DFT results

crystal & symmetry & theory & electron MFP at 300 K from r²SCAN [nm] \\
\hline
Th2Ge & I4/mcm & phonons alone in r2SCAN, at 300 K & 8.5 \\
YMgPd & P-62m & phonons alone in r2SCAN, at 300 K & 4.2 \\
LuYS2 & R-3m & phonons alone in r2SCAN, at 300 K & 4.0 \\
Au2HfIn & Fm-3m & phonons alone in r2SCAN, at 300 K & 7.5 \\
HfCu2Be3 & P6/mmm & phonons alone in r2SCAN, at 300 K & 9.3 \\
Li2MgPt4Zn & P4/mmm & phonons alone in r2SCAN, at 300 K & 32.4 \\
Li6Sb & R-3m & phonons alone in r2SCAN, at 300 K & 11.3 \\
anti-CdI2-type Ti2O & - & phonons alone in r2SCAN, at 300 K & 8.4 \\
NaRe3O9 & P-3m1 & phonons alone in r2SCAN, at 300 K & 20.6 \\
NiAl & P213 & phonons alone in r2SCAN, at 300 K & 13.6 \\
ScCu2Al & Fm-3m & phonons alone in r2SCAN, at 300 K & 10.2 \\
MgNi2Si2 & I4/mmm & phonons alone in r2SCAN, at 300 K & 7.5 \\
CaCo2B2 & I4/mmm & phonons alone in r2SCAN, at 300 K & 21.8 \\
ScNbB3 & Cmcm & phonons alone in r2SCAN, at 300 K & 10.7 \\
TiSiAs & P4/nmm & phonons alone in r2SCAN, at 300 K & 7.5 \\
BaAg2 & P6/mmm & phonons alone in r2SCAN, at 300 K & 16.7 \\
Li2PtH2 & Immm & phonons alone in r2SCAN, at 300 K & 55.6 \\
shandite Ni3Sn2S2 & - & phonons alone in r2SCAN, at 300 K & 6.7 \\
TiNbB4 & P6/mmm & phonons alone in r2SCAN, at 300 K & 16.0 \\
CeIr & Cmcm & phonons alone in r2SCAN, at 300 K & 7.2 \\
MgIr4Al3 & P4/mmm & phonons alone in r2SCAN, at 300 K & 105.2 \\
Li5Sb & P6/mmm & phonons alone in r2SCAN, at 300 K & 22.5 \\
YCoBN & P4/nmm & phonons alone in r2SCAN, at 300 K & 22.0 \\
LiMg2Ni2Sb2 & R3m & phonons alone in r2SCAN, at 300 K & 20.5 \\
CaNi2Ge2 & I4/mmm & phonons alone in r2SCAN, at 300 K & 6.1 \\
Th2Zr3B10 & P6/mmm & phonons alone in r2SCAN, at 300 K & 36.1 \\
TiBe2B2 & P-3m1 & phonons alone in r2SCAN, at 300 K & 7.7 \\
YRu2Ge2 & I4/mmm & phonons alone in r2SCAN, at 300 K & 7.9 \\
NiRhAs & P4/nmm & phonons alone in r2SCAN, at 300 K & 22.9 \\
Ac2Pd5Ag & I4/mmm & phonons alone in r2SCAN, at 300 K & 52.9 \\
Zr6OsSb2 & P-62m & phonons alone in r2SCAN, at 300 K & 1.4 \\
LiPt2Be & Fm-3m & phonons alone in r2SCAN, at 300 K & 38.5 \\